Computed values

Within DFT-r2SCAN, V₂Rh₃Ir₃ in No. 166 is found to have a G-modulus of 203.8 GPa and an elastic modulus of 503 GPa.
beta-Li₅AlO₄ was studied in DFT-PBEsol, where its ΔH_f equals -2.24 eV/atom.
Within DFT-r2SCAN, NaMoSi₂O₆ in No. 142 is found to have a net magnetization of 0.00 μ_B/atom.
Li₂Lu₂FeO₅ in No. 8 was studied in r2SCAN+U, where its ΔH_f equals -2.86 eV/atom.
Na₇Bi₃O₁₀ in No. 5 was studied in DFT-r2SCAN, where its mass density equals 5.94 g/cm³, its formation energy ΔE_cp relative to the most competing phases equals 4 meV/atom and its cohesive energy (E_coh) equals 3.65 eV/atom.
Within r2SCAN+U, NaBeTiCl₇ in No. 12 is found to have a mean atomic volume of 31.7 Å^3/atom.
Within DFT-HSE06, Cs₃PaO₄ in No. 123 is found to have a calculated bandgap of 1.26 eV.
Within DFT-r2SCAN, K₄Ba₂MnSi₂ in No. 38 is found to have a ΔH_f of -0.23 eV/atom.
Within DFT-HSE06, SrO₂ in No. 205 is found to have a calculated min. direct gap of 5.25 eV, a mass density of 4.17 g/cm³ and a formation energy ΔE_cp relative to the most competing phases of 83 meV/atom. Measurements on SrO2 (tetragonal, I4/mmm) find a density of 4.78 g/cm³ (298 K).
Within DFT-r2SCAN, K₂ZnGe₃ in No. 191 is found to have a K_0 of 34 GPa.
NiRhO₃ in No. 148 was studied in r2SCAN+U, where its mean atomic volume equals 10.1 Å^3/atom.
Hg₂Cd₃S₄Cl₂ in No. 8 was studied in a fit to the RPA's screening (on r2SCAN's bands), where its inverse screening length equals 1.20 Å⁻¹.
Within DFT-r2SCAN, CaMg3Zn2P4 in P-3m1 is found to have a net magnetization of 0.00 μ_B/atom.
Within DFT-r2SCAN, Sr₄Ta₂O₉ in No. 150 is found to have a ΔH_f of -3.26 eV/atom.
Within DD-r2SCANH, rock-salt KF is found to have a calculated bandgap of 12.16 eV. As measured, it has a band gap of 10.8 eV.
Within DD-r2SCANH, Si₃O₄(OH)₄ in No. 5 is found to have a calculated bandgap of 10.53 eV.